DFT results

| formula | symmetry | method | result |
|---|---|---|---|
| lithium nickelate | Pmmn | r2SCAN+U | lowest optical phonon frequency ω_opt(Γ) 205 cm^-1 |
| Sr2PaP3 | Immm | r2SCAN+rVV10 | lowest optical phonon frequency ω_opt(Γ) 65 cm^-1; highest zone-centre vibrational frequency including the LO shift 319 cm^-1; average polar-mode frequency ⟨ω⟩ 80 cm^-1 |
| KLaMn2O6 | Fm-3m | r2SCAN+U | lowest optical phonon frequency ω_opt(Γ) -72 cm^-1 |
| NaInSe2 | R-3m | r2SCAN+rVV10 | lowest optical phonon frequency ω_opt(Γ) 99 cm^-1; highest zone-centre vibrational frequency including the LO shift 229 cm^-1 |
| copper(II) tantalate | P21/c | r2SCAN+U | lowest optical phonon frequency ω_opt(Γ) 40 cm^-1 |
| La3RuN5 | P4/ncc | r2SCAN+rVV10 | lowest optical phonon frequency ω_opt(Γ) 54 cm^-1; highest Γ-point phonon frequency without LO–TO splitting 826 cm^-1 |
| Li6Cd5SnSb4 | I-4 | r2SCAN+rVV10 | lowest optical phonon frequency ω_opt(Γ) 51 cm^-1; highest zone-centre vibrational frequency including the LO shift 317 cm^-1 |
| LiAl2NbN4 | P2/m | r²SCAN | lowest optical phonon frequency ω_opt(Γ) -132 cm^-1; highest Γ-point phonon frequency without LO–TO splitting 778 cm^-1 |
| LiTi3N4 | Pm-3m | r²SCAN | lowest optical phonon frequency ω_opt(Γ) 202 cm^-1; highest Γ-point phonon frequency without LO–TO splitting 616 cm^-1 |
| ordered Ba0.5Sr0.5MnO3 | Fm-3m | r2SCAN+U | lowest optical phonon frequency ω_opt(Γ) -77 cm^-1 |
| TiNbVO6 | P21 | r²SCAN | lowest optical phonon frequency ω_opt(Γ) 54 cm^-1 |
| RbInTe2 | I4/mcm | r2SCAN+rVV10 | lowest optical phonon frequency ω_opt(Γ) 49 cm^-1; highest zone-centre vibrational frequency including the LO shift 188 cm^-1 |
| Li5Sc2Ti6C3 | R-3m | GGA-PBEsol | lowest optical phonon frequency ω_opt(Γ) 32 cm^-1; highest Γ-point phonon frequency without LO–TO splitting 647 cm^-1; frequency of Sc vibrating in phase with its periodic images 103 cm^-1 |
| half-Heusler TaPtGa | - | r²SCAN | lowest optical phonon frequency ω_opt(Γ) 173 cm^-1; highest Γ-point phonon frequency without LO–TO splitting 201 cm^-1 |
| ordered TiTa0.5Nb0.5O4 | P1 | r2SCAN+U | lowest optical phonon frequency ω_opt(Γ) 127 cm^-1 |
| FeB4O7 | Cmcm | r2SCAN+U | lowest optical phonon frequency ω_opt(Γ) 160 cm^-1 |
| beta-nickel(II) niobate | - | r2SCAN+U | lowest optical phonon frequency ω_opt(Γ) 77 cm^-1 |
| NaGdTi2O6 | Cmcm | r²SCAN | lowest optical phonon frequency ω_opt(Γ) -125 cm^-1 |
| RaCdSiS4 | Ama2 | r2SCAN+rVV10 | lowest optical phonon frequency ω_opt(Γ) 34 cm^-1; highest zone-centre vibrational frequency including the LO shift 562 cm^-1; average polar-mode frequency ⟨ω⟩ 119 cm^-1 |
| BiAsO3 | P21/c | r2SCAN+D4 | lowest optical phonon frequency ω_opt(Γ) 38 cm^-1; highest zone-centre vibrational frequency including the LO shift 754 cm^-1; out-of-plane static relative permittivity εr 21.82 |
| NaGdFe2Ti4O12 | P42mc | r2SCAN+U | lowest optical phonon frequency ω_opt(Γ) 71 cm^-1 |
| Rb2PdAs2 | Cmcm | r2SCAN+rVV10 | lowest optical phonon frequency ω_opt(Γ) 47 cm^-1; highest zone-centre vibrational frequency including the LO shift 288 cm^-1 |
| SrNd2B15H2 | I4/mmm | r²SCAN | lowest optical phonon frequency ω_opt(Γ) 47 cm^-1; highest Γ-point phonon frequency without LO–TO splitting 2597 cm^-1 |
| Zn6Mn5Ge3N14 | P3 | r²SCAN | lowest optical phonon frequency ω_opt(Γ) 100 cm^-1; highest Γ-point phonon frequency without LO–TO splitting 758 cm^-1 |
| MnV5O12 | P2/c | r2SCAN+U | lowest optical phonon frequency ω_opt(Γ) -219 cm^-1 |
| iron(III) antimonate | I41md | r2SCAN+U | lowest optical phonon frequency ω_opt(Γ) 125 cm^-1 |
| MnTiSiO5 | P-1 | r2SCAN+U | lowest optical phonon frequency ω_opt(Γ) 75 cm^-1 |
| Na6Cu3ZrTi2O12 | C2/m | r²SCAN | lowest optical phonon frequency ω_opt(Γ) 103 cm^-1 |
| barium zinc germanate | P63 | r2SCAN+rVV10 | lowest optical phonon frequency ω_opt(Γ) 14 cm^-1; highest zone-centre vibrational frequency including the LO shift 813 cm^-1; average polar-mode frequency ⟨ω⟩ 15 cm^-1 |